r2SCAN+SOC run on Nb2AlSiGe in Imm2 finished: volume = 15.9 Å³ per atom
LDA run on hcp barium in P6_3/mmc, starting from hexagonal close packing finished: density of states within about 0.2 eV of the Fermi level = 1.432 states/eV per atom, energy relative to the bcc structure = 7.49 meV/atom
HSE06 run on Ca2LaTaO6 in C2/m finished: volume = 14.3 Å³ per atom
HSE06 run on VNi2Ga in P4/mmm finished: theoretical band gap = 0.00 eV
HSE06+D3(BJ) run on WRe2S5Te in P3m1 finished: theoretical band gap = 0.00 eV
HSE06 run on Zr4RhCu in Cmmm, using the Ti4RhCu cell parameters finished: lowest optical phonon at the zone centre (negative if imaginary) = 106.0 cm⁻¹
r²SCAN run on K2Mg2AsSb in P4mm finished: energy of formation = -0.78 eV per atom
r²SCAN run on MnAl4 in Im-3m finished: density = 3.024 g/cm³, mean distance to the nearest neighbour = 2.440 Å, lattice constant a = 5.635 Å, mean distance from the Al site to its 2 nearest neighbours = 2.440 Å [expt.: MnAl4 (phase not stated): density = 3.624 g/cm³ (X-ray)]